{"compound": "Na2PtS2", "space_group": "Cmc21", "system": "(100) surface, 5.3 Å film", "method": "HSE", "remark": "doubtful: the k-mesh, or the interpolation on it, may be too coarse", "ionization potential [eV]": 4.69}
{"compound": "BaCo2F6", "space_group": "P-31m", "system": "(11-20) surface, 10.6 Å film", "method": "HSE", "⟨dNN⟩ [Å]": 2.060, "height difference between the highest and lowest nuclei in the film [Å]": 9.808, "minimum interatomic distance [Å]": 1.902}